Simulation summary

r²SCAN+rVV10 run on phosphosilicate glass (P/Si molar ratio 0.125, simulated as Si32P4O74), reaction P-O + CH3OH → P-OCH3 + H-O of one molecule with one P-O bond, at one 1.59 Å bond picked for a low product, with the attacked P bonded to 4 O, and the leaving O to 2 P at an angle of 132° to the bond (remark: the glass is a bond-switching model; the highest of 2 saddles; the H passes by way of another atom; a higher saddle may lie on the way) finished: change in zero-point energy from the isolated gas molecule and empty glass to the transition state = -0.03 eV
r²SCAN+rVV10 run on Si(111), with one F on each top Si atom, etch step (*Si)SiF3 + Cl(g) → *Si• + SiClF3(g) (Cl• breaking the last Si-Si back bond; once the site has reacted with 2 F2), 1.15 nm² cell (remark: an adsorbed atom starts beneath the surface; without the halogen atom's spin-orbit coupling) finished: ΔZPE‡ (separated reactants → TS) = -0.01 eV, ZPE correction to the adsorption energy before reaction = 0 eV, zero-point energy correction to the reaction energy, from separated reactants to separated products = 0.02 eV